CdSi2Te (P2221)
functional: r2SCAN meta-GGA
density: 4.57 g/cm³
decomposition energy ΔE_d (compound minus competing phases): 439 meV/atom
cohesive energy of the solid: 3.01 eV atom⁻¹
electronic density of states at the Fermi level N(E_F): 0.03 per eV per atom